## anti-litharge copper(I) iodide
r²SCAN results
r2SCAN-calculated ε_inf: 5.34
observed: CuI (zincblende, F-43m): electronic permittivity = 5.5

## Ba2PbO3 (Cm)
r²SCAN results
r2SCAN-calculated ε_inf: 4.80

## CaBe2N2 (#140)
r²SCAN results
r2SCAN-calculated ε_inf: 4.77

## Ba3Ti3O6(BO3)2 (P-62m)
r²SCAN results
r2SCAN-calculated ε_inf: 4.59